MoNbS2Se2 in No. 187 was studied in rVV10+SOC, where its density of states within about 0.2 eV of the Fermi level equals 0.596 states/eV per atom.

NbMoAs2 in No. 156 was studied in LDA, where its density of states within about 0.2 eV of the Fermi level equals 0.515 states/eV per atom.

Within HSE06, Ni2AuCu3 in No. 123 is found to have a density of states within about 0.2 eV of the Fermi level of 0.244 states/eV per atom, a shear modulus (Hill average) of 45.39 GPa, a Young's modulus (Hill average) of 124.1 GPa, an elastic constant C11 of 168.1 GPa, an elastic constant C12 of 153.8 GPa and an elastic constant C13 of 143.9 GPa.

Within r²SCAN+D3(BJ), ZrVN2 in No. 51 is found to have a density of states within about 0.2 eV of the Fermi level of 0.347 states/eV per atom, a spin polarisation near the Fermi level of 9.76 % and a largest spin moment on one atom of 1.049 μB.